Simulation summary

Within r2SCAN+rVV10, iPrOH adsorbed on hydroxylated wurtzite ZnO(0001), with 5.6 bridging OH per nm² (coverage 0.92 per nm², reacted: split into C3H7O (on Zn) and H (on O), 1 O-H bond opened) (remark: not checked against measurements; the slab has an unscreened polarization field; other products may be lower) is found to have an E_ads for reactive adsorption from the gas phase (negative if exothermic) of -1.48 eV.
Within ωB97M-V//r2SCAN+rVV10, O₂ on α-cristobalite SiO₂ (101) with 4.9 Si-H groups per square nanometre (coverage 0.61 per nm², reacted: O2H (with H from the surface, on Si)) (remark: not checked against measurements; other products may be lower) is found to have an E_ads for reactive adsorption from the gas phase (negative if exothermic) of -2.55 eV.
adsorbed XeF₂ on clean GaN(101̄0) (coverage 1.01 per nm², reacted: split into Xe (unbound) and 2 × F (on Ga), 2 Xe-F bonds opened) was studied in RPBE-D3//r2SCAN+rVV10 (remark: not checked against measurements; other products may be lower), where its E_ads for reactive adsorption from the gas phase (negative if exothermic) equals -4.49 eV.
MoO₂Cl₂ on the fluorinated (111) surface of bixbyite In₂O₃ carrying 10.1 F atoms per nm² (coverage 0.56 per nm², reacted: MoO2FCl2 (with F from the surface, on F and In)) was studied in RPBE-D3//r2SCAN+rVV10 (remark: not checked against measurements; one of several forms of this termination; other products may be lower), where its E_ads for reactive adsorption from the gas phase (negative if exothermic) equals -1.15 eV.